Ni2GeSi (space group Pmc21), uniaxially strained by -0.8% along [100] by optB88-vdW (remark: doubtful: the k-mesh, or the interpolation on it, may be too coarse) -> DOS near EF (about ±0.2 eV) 0.301 states/eV per atom
Ni7Ge (space group Pmm2) by r2SCAN meta-GGA -> DOS near EF (about ±0.2 eV) 1.407 states/eV per atom, spin polarisation in the vicinity of the Fermi level -70.59 %, highest spin magnetic moment among all atomic sites 0.736 Bohr magnetons
Fe3CuN (space group Pm-3m) by DFT-LDA -> DOS near EF (about ±0.2 eV) 0.905 states/eV per atom, spin polarisation in the vicinity of the Fermi level -14.24 %, shear modulus (VRH average) 121.3 GPa, E_VRH 316.3 GPa, elastic stiffness constant C11 470.2 GPa, elastic stiffness constant C12 168.9 GPa
C4H10O (space group P1), at p = 1.5 GPa by HSE06+D3(BJ) (remark: doubtful: the cell isn't fully relaxed; without LO-TO splitting) -> ω_max(Γ) 3488 1/cm
Sr3Zn4Si2 (space group C2/m) by OFR2 -> DOS near EF (about ±0.2 eV) 0.470 states/eV per atom
Ce2GeCl2 (space group P-3m1), at p = 8 GPa by HSE06+D3(BJ) -> highest spin magnetic moment among all atomic sites 0.975 Bohr magnetons
MgLaIrGe2 (space group C2) by r2SCAN+SOC -> DOS near EF (about ±0.4 eV) 0.410 states/eV per atom
BaPtP6 (space group C2/m) by r2SCAN meta-GGA -> directional harmonic mean hole mass ⟨1/mh*⟩⁻¹ 0.295 m₀, shear modulus (VRH average) 29.33 GPa, E_VRH 74.12 GPa, Poisson's ratio (Voigt–Reuss–Hill average) 0.264, polycrystalline longitudinal elastic wave velocity vl 4.398 km/s
NpCo2Si2 (space group I4/mmm) by DFT (PBEsol) -> magnetization M 0.0 μB/atom
B3P2As (space group P3m1) by DFT-LDA -> electron effective mass 0.31 m₀
NaGaAsH (space group P63mc), fixed NaGaPH cell by HSE06+BSE -> median optical transition energy E_med 4.195 eV
Pb2CdSnSe4 (space group Cmmm) by DFT (PBEsol) (remark: without LO-TO splitting) -> ω_max(Γ) 160 1/cm
Mo4GaGeC2 (space group P-6m2) by r2SCAN meta-GGA -> volume per atom 13 Å^3/atom
V5RhIn2 (space group P-4m2) by SCAN -> DOS near EF (about ±0.2 eV) 0.615 states/eV per atom
C7H4Cl2O (space group P21) by DFT-LDA -> calculated minimum direct band gap 2.546 eV
HMnOI (space group Pmc21), (010) in-plane biaxial strain of -3% by r2SCAN+rVV10 -> magnetization M 0.0 μB/atom